Ba as a dilute alloying solute in AgAu2 (space group Immm) was studied in r2SCAN, where its heat of solution of Ba on Au's site equals 0.27 eV, its heat of solution of Ba on Au's site at saturation equals 2.98 eV and its change of volume by one atom of Ba on Au's site equals 22.8 Å³.